Computed values

rhombohedral Sb$_{2}$Te$_{3}$ / optB86b-vdW / net magnetic moment: 0.00 μB/atom
rhombohedral Ca$_{3}$Ag$_{2}$Cl$_{8}$ [R$\bar{3}$m, No. 166] / r2SCAN meta-GGA / net magnetic moment: 0.00 μB/atom
Pb2SbI [R-3m] / r²SCANh / net magnetic moment: 0.00 μB/atom
6H-perovskite Ba$_{3}$BiRu$_{2}$O$_{9}$ / r2SCAN meta-GGA / net magnetic moment: 0.00 μB/atom
triclinic Bi$_{3}$Cu$_{4}$ScW$_{8}$O$_{32}$ [P$\bar{1}$, No. 2] / HSE06 hybrid DFT / net magnetic moment: 0.00 μB/atom
tetragonal Th$_{2}$Cu [I4/mcm, No. 140] / GGA-PBEsol / net magnetic moment: 0.00 μB/atom
cubic Hf$_{7}$RuPd$_{16}$Sn$_{8}$ [Fm$\bar{3}$m, No. 225] / r2SCAN meta-GGA / net magnetic moment: 0.06 μB/atom
rhombohedral PbSnTe$_{2}$ [R$\bar{3}$m, No. 166] / r2SCAN meta-GGA / net magnetic moment: 0.00 μB/atom
orthorhombic NaInTe$_{2}$ [Ibam, No. 72] / r²SCAN+rVV10 / net magnetic moment: 0.00 μB/atom
orthorhombic ZrRhP [Pnma, No. 62] / r²SCAN+rVV10 / net magnetic moment: 0.00 μB/atom
cubic Na$_{3}$Pd [Fm$\bar{3}$m, No. 225] / r2SCAN meta-GGA / net magnetic moment: 0.00 μB/atom
orthorhombic Dy$_{3}$Ni$_{4}$Si$_{4}$ [Immm, No. 71] / r2SCAN meta-GGA (remark: 4f moments left out) / net magnetic moment: 0.00 μB/atom
Sr4Ti3O10 [I4/mmm] / r2SCAN meta-GGA / net magnetic moment: 0.00 μB/atom
Nb36Ga17C18As [P-6m2] / GGA-PBEsol / net magnetic moment: 0.00 μB/atom
inverse spinel MgAl$_{2}$O$_{4}$ [P4$_{1}$22, No. 91] / r2SCAN meta-GGA / net magnetic moment: 0.00 μB/atom
tetragonal RhTaO$_{4}$ [I4$_{1}$md, No. 109] / r²SCAN+rVV10 / net magnetic moment: 0.00 μB/atom
tetragonal CdGa$_{2}$SnAs$_{4}$ [I$\bar{4}$, No. 82] / r2SCAN meta-GGA / net magnetic moment: 0.00 μB/atom
tetragonal SrAg$_{2}$Au [I4/mmm, No. 139] / GGA-PBEsol / net magnetic moment: 0.00 μB/atom
trigonal Sr$_{24}$Hf$_{5}$MoO$_{36}$ [P$\bar{3}$, No. 147] / r²SCAN0 (remark: the magnetic order is undecided) / net magnetic moment: 0.03 μB/atom
cubic Ni$_{2}$MnGa [Fm$\bar{3}$m, No. 225] / r²SCAN+rVV10 / net magnetic moment: 1.18 μB/atom; vs measured: saturation moment per atom = 1 μB (bulk samples)
monoclinic Mg$_{31}$ReC$_{48}$ [Cm, No. 8] / r2SCAN meta-GGA (remark: the magnetic order is undecided) / net magnetic moment: 0.01 μB/atom
trigonal Ti$_{8}$N [P$\bar{3}$m1, No. 164] / r2SCAN meta-GGA / net magnetic moment: 0.00 μB/atom
Pt2Si [I4/mmm] / DFT-LDA / net magnetic moment: 0.00 μB/atom
orthorhombic ZrTa$_{3}$C [Pnma, No. 62] / r2SCAN meta-GGA / net magnetic moment: 0.00 μB/atom